First-principles data

formula  system  functional  result
[Cu(C<sub>2</sub>H<sub>3</sub>N<sub>3</sub>)(H<sub>2</sub>O)<sub>2</sub>]⁺ in aqueous solution  distorted T-shaped, singlet, ligand bound by 1 ring N, protonated at ring N; ligand, in any protonation state: 1,2,4-triazole  ωB97M-V/SMD//B3LYP-D4 with no outer waters  HOMO energy -8.934 eV; LUMO energy (may be a diffuse state) 0.540 eV; continuum solvation energy -284.6 kJ/mol; dipole moment (about the center of mass) 7.06 D
aqueous [Fe(C3H3NS)(H2O)5]³⁺  octahedral, sextet, ligand bound by 1 ring N; ligand, in any protonation state: thiazole  ωB97M-V/SMD//B3LYP-D4 with no outer waters  HOMO energy -10.196 eV; LUMO energy (may be a diffuse state) -2.670 eV; continuum solvation energy -1782.2 kJ/mol; dipole moment (about the center of mass) 17.37 D
[Pt(NH<sub>3</sub>)<sub>3</sub>(H<sub>2</sub>O)]²⁺ complex in water  square-planar geometry, singlet state  ωB97M-V/SMD//B3LYP-D4 with no outer waters  HOMO energy -9.840 eV; LUMO energy (may be a diffuse state) 0.628 eV; continuum solvation energy -884.7 kJ/mol; dipole moment (about the center of mass) 2.42 D
aqueous [TiO(C6H4O2)(OH)2]²⁻  distorted square pyramidal, singlet, ligand bound by 2 phenolic O; ligand, in any protonation state: catecholate  ωB97M-V/SMD//B3LYP-D4 with no outer waters  HOMO energy -7.227 eV; LUMO energy (may be a diffuse state) 0.917 eV; continuum solvation energy -829.6 kJ/mol; dipole moment (about the center of mass) 13.08 D
aqueous [Au(C2H4O2)(OH)(H2O)2]²⁺  square planar, singlet, ligand bound by 1 carboxyl O, protonated at carboxyl O; ligand, in any protonation state: acetate  ωB97M-V/SMD//B3LYP-D4 with no outer waters  HOMO energy -12.003 eV; LUMO energy (may be a diffuse state) -2.376 eV; continuum solvation energy -934.5 kJ/mol; dipole moment (about the center of mass) 5.51 D
[Ti(H<sub>3</sub>SiO<sub>4</sub>)<sub>2</sub>(H<sub>2</sub>O)<sub>4</sub>]²⁺ complex in water  octahedral, singlet, ligand bound by 2 O, protonated at O ×6; ligand, in any protonation state: silicate  ωB97M-V/SMD//B3LYP-D4 with no outer waters  HOMO energy -11.810 eV; LUMO energy (may be a diffuse state) -0.909 eV; continuum solvation energy -930.1 kJ/mol; dipole moment (about the center of mass) 20.85 D
[Ir(NH<sub>3</sub>)(OH)(H<sub>2</sub>O)<sub>4</sub>]²⁺ complex in water  six-coordinate octahedral, total spin 0  ωB97M-V/SMD//B3LYP-D4 with no outer waters  HOMO energy -9.239 eV; LUMO energy (may be a diffuse state) 0.399 eV; continuum solvation energy -963.8 kJ/mol; dipole moment (about the center of mass) 7.25 D
[MoO<sub>2</sub>(C<sub>3</sub>H<sub>4</sub>O<sub>3</sub>)(OH)(H<sub>2</sub>O)]⁻(aq)  distorted octahedral, singlet, ligand bound by 1 alcohol O and 1 carboxyl O; ligand, in any protonation state: L-lactate  ωB97M-V/SMD//B3LYP-D4 with no outer waters  HOMO energy -9.802 eV; LUMO energy (may be a diffuse state) 0.386 eV; continuum solvation energy -286.5 kJ/mol; dipole moment (about the center of mass) 7.15 D
[Pb(HO<sub>2</sub>)(H<sub>2</sub>O<sub>2</sub>)(OH)] species in an aqueous medium  distorted trigonal pyramidal, singlet, ligand bound by 1 O and 1 OH, protonated at O ×2 and coordinated O; ligand, in any protonation state: peroxide  ωB97M-V/SMD//B3LYP-D4 with no outer waters  HOMO energy -9.115 eV; LUMO energy (may be a diffuse state) 0.469 eV; continuum solvation energy -165.8 kJ/mol; dipole moment 12.36 D
[In(C<sub>2</sub>H<sub>4</sub>N<sub>4</sub>)(OH)(H<sub>2</sub>O)<sub>4</sub>]²⁺ complex in water  octahedral, singlet, ligand bound by 1 ring N, protonated at ring N; ligand, in any protonation state: 3-amino-1,2,4-triazole  ωB97M-V/SMD//B3LYP-D4 with no outer waters  HOMO energy -9.188 eV; LUMO energy (may be a diffuse state) 0.067 eV; continuum solvation energy -860.7 kJ/mol; dipole moment (about the center of mass) 5.28 D
aqueous [Pd(NH2OH)2(H2O)2]²⁺  square planar, singlet, ligand bound by 2 amine N, protonated at O on N ×2; ligand, in any protonation state: hydroxylamine  ωB97M-V/SMD//B3LYP-D4 with no outer waters  HOMO energy -10.543 eV; LUMO energy (may be a diffuse state) -0.448 eV; continuum solvation energy -912.0 kJ/mol; dipole moment (about the center of mass) 5.71 D
[InCl<sub>3</sub>(H<sub>2</sub>O)<sub>3</sub>] species in an aqueous medium  distorted coordination octahedron, total spin 0  ωB97M-V/SMD//B3LYP-D4 with no outer waters  HOMO energy -10.292 eV; LUMO energy (may be a diffuse state) 0.079 eV; continuum solvation energy -155.1 kJ/mol; dipole moment 14.76 D
aqueous [Ga(C6H5O7)(H2O)3]  octahedral, singlet, ligand bound by 1 alcohol O and 2 carboxyl O, protonated at carboxyl O; ligand, in any protonation state: citrate  ωB97M-V/SMD//B3LYP-D4 with no outer waters  HOMO energy -9.747 eV; LUMO energy (may be a diffuse state) 0.455 eV; continuum solvation energy -358.3 kJ/mol; dipole moment 25.88 D
[MoO<sub>2</sub>(OH)<sub>2</sub>(H<sub>2</sub>O)] species in an aqueous medium  distorted trigonal bipyramidal, singlet  ωB97M-V/SMD//B3LYP-D4 with no outer waters  HOMO energy -11.196 eV; LUMO energy (may be a diffuse state) 0.038 eV; continuum solvation energy -120.3 kJ/mol; dipole moment 10.47 D
aqueous [Ni(C5HF6O2)(H2O)4]⁺  octahedral, triplet, ligand bound by 2 carbonyl O; ligand, in any protonation state: hexafluoroacetylacetonate  ωB97M-V/SMD//B3LYP-D4 with no outer waters  HOMO energy -9.504 eV; LUMO energy (may be a diffuse state) -0.324 eV; continuum solvation energy -314.1 kJ/mol; dipole moment (about the center of mass) 15.03 D
aqueous [Fe(C3H2O4)2(H2O)2]⁻  octahedral, sextet, ligand bound by 4 carboxyl O; ligand, in any protonation state: malonate  ωB97M-V/SMD//B3LYP-D4 with no outer waters  HOMO energy -9.901 eV; LUMO energy (may be a diffuse state) -1.080 eV; continuum solvation energy -364.6 kJ/mol; dipole moment (about the center of mass) 14.38 D
[Cu(C<sub>2</sub>H<sub>3</sub>N<sub>3</sub>)(H<sub>2</sub>O)<sub>5</sub>]²⁺ complex in water  octahedral, doublet, ligand bound by 1 ring N, protonated at ring N; ligand, in any protonation state: 1,2,4-triazole  ωB97M-V/SMD//B3LYP-D4 with no outer waters  HOMO energy -10.757 eV; LUMO energy (may be a diffuse state) -0.925 eV; continuum solvation energy -812.5 kJ/mol; dipole moment (about the center of mass) 4.52 D
[VF<sub>5</sub>(H<sub>2</sub>O)] species in an aqueous medium  six-coordinate octahedral, total spin 0  ωB97M-V/SMD//B3LYP-D4 with no outer waters  HOMO energy -13.131 eV; LUMO energy (may be a diffuse state) -3.095 eV; continuum solvation energy -44.6 kJ/mol; dipole moment 5.95 D
aqueous [Ge(HO2)(OH)3(H2O)]  trigonal bipyramidal, singlet, ligand bound by 1 O, protonated at O; ligand, in any protonation state: peroxide  ωB97M-V/SMD//B3LYP-D4 with no outer waters  HOMO energy -10.421 eV; LUMO energy (may be a diffuse state) 0.524 eV; continuum solvation energy -135.6 kJ/mol; dipole moment 9.31 D
[Ru(NH<sub>3</sub>)<sub>5</sub>(OH)]²⁺ complex in water  geometry: octahedral, multiplicity: 2  ωB97M-V/SMD//B3LYP-D4 with no outer waters  HOMO energy -8.979 eV; LUMO energy (may be a diffuse state) -0.403 eV; continuum solvation energy -865.5 kJ/mol; dipole moment (about the center of mass) 8.92 D
[Zn(C<sub>4</sub>H<sub>4</sub>NO<sub>2</sub>)(H<sub>2</sub>O)<sub>5</sub>]⁺ in aqueous solution  octahedral, singlet, ligand bound by 1 amide N; ligand, in any protonation state: succinimidate  ωB97M-V/SMD//B3LYP-D4 with no outer waters  HOMO energy -10.191 eV; LUMO energy (may be a diffuse state) 0.429 eV; continuum solvation energy -320.9 kJ/mol; dipole moment (about the center of mass) 10.49 D
aqueous [Cu(H2PO4)(H2O)3]  roughly tetrahedral, singlet, ligand bound by 1 phosphoryl O, protonated at phosphoryl O ×2; ligand, in any protonation state: phosphate  ωB97M-V/SMD//B3LYP-D4 with no outer waters  HOMO energy -8.241 eV; LUMO energy (may be a diffuse state) 0.514 eV; continuum solvation energy -140.4 kJ/mol; dipole moment 10.07 D
[CoF<sub>2</sub>(H<sub>2</sub>O)<sub>4</sub>]⁺ in aqueous solution  six-coordinate octahedral, total spin 0  ωB97M-V/SMD//B3LYP-D4 with no outer waters  HOMO energy -11.761 eV; LUMO energy (may be a diffuse state) -0.747 eV; continuum solvation energy -371.1 kJ/mol; dipole moment (about the center of mass) 5.05 D
aqueous [Fe(C3H4N2)(H2O)5]³⁺  octahedral, sextet, ligand bound by 1 ring N, protonated at ring N; ligand, in any protonation state: pyrazole  ωB97M-V/SMD//B3LYP-D4 with no outer waters  HOMO energy -10.314 eV; LUMO energy (may be a diffuse state) -2.690 eV; continuum solvation energy -1791.5 kJ/mol; dipole moment (about the center of mass) 12.95 D
[Cd(NO<sub>3</sub>)(OH)(H<sub>2</sub>O)<sub>4</sub>] species in an aqueous medium  distorted octahedral, singlet, ligand bound by 1 O; ligand, in any protonation state: nitrate  ωB97M-V/SMD//B3LYP-D4 with no outer waters  HOMO energy -10.189 eV; LUMO energy (may be a diffuse state) 0.435 eV; continuum solvation energy -187.1 kJ/mol; dipole moment 18.18 D
[LaF<sub>2</sub>(H<sub>2</sub>O)<sub>6</sub>]⁺ in aqueous solution  triangular dodecahedral, 2S+1 = 1  ωB97M-V/SMD//B3LYP-D4 with no outer waters  HOMO energy -11.700 eV; LUMO energy (may be a diffuse state) 0.305 eV; continuum solvation energy -523.4 kJ/mol; dipole moment (about the center of mass) 22.26 D
[Sn(C<sub>3</sub>H<sub>4</sub>N<sub>2</sub>)(OH)(H<sub>2</sub>O)<sub>2</sub>]⁺ in aqueous solution  distorted seesaw, singlet, ligand bound by 1 ring N, protonated at ring N; ligand, in any protonation state: pyrazole  ωB97M-V/SMD//B3LYP-D4 with no outer waters  HOMO energy -9.560 eV; LUMO energy (may be a diffuse state) 0.622 eV; continuum solvation energy -263.0 kJ/mol; dipole moment (about the center of mass) 2.79 D
aqueous [TiF3(H2O)3]⁺  distorted octahedral, singlet  ωB97M-V/SMD//B3LYP-D4 with no outer waters  HOMO energy -12.974 eV; LUMO energy (may be a diffuse state) -0.813 eV; continuum solvation energy -384.4 kJ/mol; dipole moment (about the center of mass) 14.84 D
[Bi(C<sub>3</sub>H<sub>4</sub>N<sub>2</sub>)(H<sub>2</sub>O)<sub>7</sub>]³⁺ complex in water  dodecahedral, singlet, ligand bound by 1 ring N, protonated at ring N; ligand, in any protonation state: pyrazole  ωB97M-V/SMD//B3LYP-D4 with no outer waters  HOMO energy -10.081 eV; LUMO energy (may be a diffuse state) 0.332 eV; continuum solvation energy -1733.5 kJ/mol; dipole moment (about the center of mass) 8.19 D
[Co(C<sub>10</sub>H<sub>12</sub>N<sub>2</sub>O<sub>8</sub>)(H<sub>2</sub>O)]²⁻ dianion in the aqueous phase  capped trigonal prismatic, quartet, ligand bound by 2 amine N and 4 carboxyl O; ligand, in any protonation state: ethylenediaminetetraacetate  ωB97M-V/SMD//B3LYP-D4 with no outer waters  HOMO energy -8.765 eV; LUMO energy (may be a diffuse state) 0.927 eV; continuum solvation energy -790.0 kJ/mol; dipole moment (about the center of mass) 14.61 D
[InCl(OH)(H<sub>2</sub>O)<sub>4</sub>]⁺ in aqueous solution  six-coordinate octahedral, total spin 0  ωB97M-V/SMD//B3LYP-D4 with no outer waters  HOMO energy -10.775 eV; LUMO energy (may be a diffuse state) 0.032 eV; continuum solvation energy -368.7 kJ/mol; dipole moment (about the center of mass) 8.25 D
[Co(C<sub>4</sub>H<sub>4</sub>O<sub>5</sub>)(H<sub>2</sub>O)<sub>3</sub>] species in an aqueous medium  octahedral, quartet, ligand bound by 1 alcohol OH and 2 carboxyl O, protonated at coordinated alcohol O; ligand, in any protonation state: L-malate  ωB97M-V/SMD//B3LYP-D4 with no outer waters  HOMO energy -9.625 eV; LUMO energy (may be a diffuse state) 0.552 eV; continuum solvation energy -286.5 kJ/mol; dipole moment 23.41 D